DFT results

HISS gives V_O with added H near the a-HfO₂/a-SiO₂ interface (distance from interface 1 into the amorphous SiO₂: 0.8 Å) (remark: one site in one model; includes a wider rearrangement of the stack; not checked against measurements) a dissociation energy for release of a free H atom, defect charge q = -1 in both initial and final states of 4.52 eV.